Calculated properties

Compound & Space group & Case & Theory & Result \\
\hline
Na3GaI4 (100) & I4/mmm & 6.4 Å thick film & DFT (r2SCAN) & calculated band gap 3.1 eV \\
RbK2P & Fm-3m & (110) surface, 16.8 Å film & DFT-PBEsol & calculated band gap 0.4 eV \\
La2RhPdGe4 & Amm2 & (110) surface, 4.6 Å film & DFT-PBEsol & D(E) averaged from about 0.2 eV below to about 0.2 eV above EF 0.693 states/eV per atom \\
YGaSe2 & R-3m & (11-20) surface, 6.0 Å film & DFT-PBEsol & electron affinity (EA) 3.7 eV \\
Ba5O4 & I4/m & - & AM05 & volume per atom 24 A^3/atom \\
Cs2Ga2As2O (110) & C2/m & 11.4 Å thick film & hybrid DFT (HSE06) & electron affinity (EA) 1.4 eV \\
KGaPo2 (101) & I4/mcm & 8.2 Å thick film & HSE12 & electron affinity (EA) 3.1 eV \\
GeSiN2O (010) & Cc & 8.5 Å thick film & DFT (r2SCAN) & calculated band gap 2.8 eV \\